Calculated properties

hybrid DFT (HSE06) predicts that the (101) surface of Ta3IrRh2 (P4/mmm) (5.5 Å film) has an electronic DOS in a window of about ±0.2 eV centered on the Fermi energy of 0.655 states/eV per atom. hybrid DFT (HSE06) gives LiCd2GaSe4 (I-42m) a ΔEf of -0.90 eV per atom. DFT (r2SCAN) predicts that antimony replacing arsenic (next to 4 Al) in Al2BP2As (P3m1) (sublattice concentration 1/8) has a substitutional energy of 1.75 eV. r2SCAN+rVV10 gives a neutral manganese-on-chlorine antisite in HMnOCl (Cmc21) (calculated in a cell of 32 atoms) a net spin magnetisation per cell of 4 μB and a largest atomic spin magnetic moment of 4.375 μB. PBEsol+D3(BJ) predicts that ordered Ba4As2Se0.5S0.5 (F-43m) has an effective mass of electrons of 0.43 m₀. DFT-PBEsol predicts that a neutral Al vacancy (8-fold site) in Rh2NiAl3 (P4/mmm) (24-atom cell) has an electronic DOS in a window of about ±0.4 eV centered on the Fermi energy of 0.343 states/eV per atom. r2SCANh predicts that RbPO2H2 (Pnma) has a computed width of the largest electronic gap close to EF of 6.615 eV and a computed energy gap between occupied and unoccupied states of 6.615 eV. DFT (LDA) predicts that a neutral Sn interstitial in SnSi3 (C2/m) (32-atom cell, Si-rich) (remark: doubtful: it includes the strain energy of another functional's geometry) has an E_form of 1.51 eV. DFT (r2SCAN) predicts that gallium replacing zinc (site 1 of 2) in Ag6Zn6Sn (C2/m) (sublattice concentration 1/12) has a unit-cell edge length b of 8.761 Å, a cell parameter along the c axis of 5.089 Å, a ⟨dNN⟩ (dopant site, 10-fold coordination) of 2.713 Å and a relative change in volume per atom of 0.888 %. PET-OMAD-S (machine-learned potential) gives Hf4NbC2N3 (I4mm) a lowest optical phonon frequency at Γ (imaginary shown as negative) of 82.78 cm⁻¹. DFT (r2SCAN) gives a neutral nickel-on-zirconium antisite in ZrNi3Ge2Si2 (Pm) (calculated in a cell of 32 atoms) an electronic DOS in a window of about ±0.4 eV centered on the Fermi energy of 0.476 states/eV per atom. r2SCAN-L predicts that a neutral strontium monovacancy (8-fold site) in Sr5Ga2Sn (Fmmm) (calculated in a cell of 32 atoms) has an electronic DOS in a window of about ±0.4 eV centered on the Fermi energy of 0.720 states/eV per atom. SG4 gives the (001) surface of Ta3Mo8 (C2/m) (11.9 Å film) (remark: doubtful: it includes the strain energy of another functional's geometry) a specific surface energy of 3.63 J m-2. DFT-PBEsol predicts that a neutral W vacancy in W4MoO12 (I4/mmm) (34-atom cell) (remark: doubtful) has a net spin magnetisation per cell of 1.729 μB. DFT (r2SCAN) predicts that LaPtO4 (P-1) has a lattice constant a of 4.001 Å, a unit-cell edge length b of 4.146 Å, a cell parameter along the c axis of 5.994 Å, a crystallographic density Dx of 7.644 g/cm3, a mean NN distance of 1.861 Å and an average distance between La and its 8 nearest neighbours of 2.583 Å. hybrid DFT (HSE06) gives a neutral magnesium monovacancy (site 1 of 3) in Mg5Y3 (Cmmm) (calculated in a cell of 32 atoms) an electronic DOS in a window of about ±0.4 eV centered on the Fermi energy of 0.687 states/eV per atom. DFT-PBEsol predicts that Hf6FeSe2 (P31m) has an electronic DOS in a window of about ±0.4 eV centered on the Fermi energy of 0.672 states/eV per atom. r2SCAN+D3(BJ)-ATM+SOC predicts that Pd8Al (I4/mmm) (remark: doubtful: it includes the strain energy of another functional's geometry) has a ΔEf of -0.31 eV per atom. DFT-PBEsol predicts that Cu5SnAs (P4/mmm) has an electronic DOS in a window of about ±0.4 eV centered on the Fermi energy of 0.267 states/eV per atom. DSH gives arsenic replacing sulfur (site 1 of 3) in ordered HfS1.5Se0.5 (P3m1) (sublattice concentration 1/12) (remark: doubtful) a computed width of the largest electronic gap close to EF of 0.655 eV, a net spin magnetisation per cell of 0.500 μB and a largest atomic spin magnetic moment of 0.161 μB. r2SCAN+rVV10 predicts that InCrO3 (R-3) (remark: doubtful: it includes the strain energy of another functional's geometry) has a ΔEf of -2.15 eV per atom. DFT-PBEsol gives Co5IrCu2Al6 (Pm) a crystallographic density Dx of 7.286 g/cm3, a mean NN distance of 2.483 Å, a lattice constant a of 4.614 Å, a unit-cell edge length b of 2.696 Å, a cell parameter along the c axis of 14.31 Å and an angle β between the conventional lattice vectors a and c of 96.43 deg. DFT (r2SCAN) gives Sr4Nb3O10 (I4/mmm) an electronic DOS in a window of about ±0.4 eV centered on the Fermi energy of 0.254 states/eV per atom. hybrid DFT (HSE06) gives ordered Sr0.5Ca0.5Ag2GeS4 (P222) a crystallographic density Dx of 4.448 g/cm3, a mean NN distance of 2.389 Å, a lattice constant a of 6.820 Å, a unit-cell edge length b of 7.068 Å, a cell parameter along the c axis of 7.441 Å and an average distance between Sr and its 8 nearest neighbours of 3.238 Å. EAM (force field) predicts that W2CoPt (I4/mmm) has a GH of 32.78 GPa, an isotropic Young's modulus in the Voigt–Reuss–Hill (VRH) scheme of 93.27 GPa, an elastic stiffness c11 of 214.5 GPa, an elastic stiffness c12 of 211.3 GPa, an elastic stiffness c13 of 180.4 GPa and an elastic stiffness c33 of 239.9 GPa. GAM predicts that the (100) surface of Al3B2As5 (Imm2) (7.4 Å film) has a specific surface energy of 0.56 J m-2. HSE12s gives LaPt3Sn (P4mm) an electronic DOS in a window of about ±0.4 eV centered on the Fermi energy of 0.352 states/eV per atom. hybrid DFT (HSE06) predicts that P substituting for S (site 1 of 4) in HgZn5S4Se2 (P3m1) (1 in 16) has a computed energy gap between occupied and unoccupied states of 0.000 eV. rev-vdW-DF2 predicts that BaPd3Ge (Imma) has an electronic DOS in a window of about ±0.4 eV centered on the Fermi energy of 0.416 states/eV per atom. DFT-PBEsol gives Ru2Rh3Pt4(100) surface (C2/m) (21.8 Å thick film) a work function Φ of 5.15 eV. optB88-vdW gives GaSbO4 (gallium antimonate) (C2/m) a V/N of 13.3 Å³ per atom. DFT (r2SCAN) predicts that YScSb2 (Pmmn) has an electronic DOS in a window of about ±0.2 eV centered on the Fermi energy of 0.115 states/eV per atom.